Simulation summary

formula & symmetry & theory & remark & ΔEf [eV atom⁻¹] \\
\hline
ZrCaK2Se4 & P2/m & r2SCAN meta-GGA & - & -1.8 \\
In3MgCo & Pm-3m & AM05 & doubtful: it includes the strain energy of another functional's geometry & 0.1 \\
HfSn4S4Se6 & P3m1 & rev-vdW-DF2 & - & -0.6 \\
Bi4HgMgCa2 & I-4m2 & SOGGA & doubtful: it includes the strain energy of another functional's geometry & -0.5 \\
Al2Pd5U & I4/mmm & HSE06 hybrid DFT & doubtful: it includes the strain energy of another functional's geometry & -1.0 \\
In2ZnSe4 & R3m & r2SCAN+D3(BJ) & - & -0.7 \\
Ga2InLu2N5 & I4mm & PET-OMAD-S (machine-learned potential) & - & -0.6 \\
Hf3SSe5 & P31m & rev-vdW-DF2 & - & -1.4 \\
Nb4Si3 & I4/mmm & r2SCAN meta-GGA & - & -0.4 \\
Au2Ag3 & R-3m & r2SCAN meta-GGA & - & 0.0 \\
Pb2AgCu3S4Se2 & P1 & DFT (PBEsol) & - & -0.2 \\
Y3Ba7S2 & Cmmm & MS-B86bl & doubtful: it includes the strain energy of another functional's geometry & -0.4 \\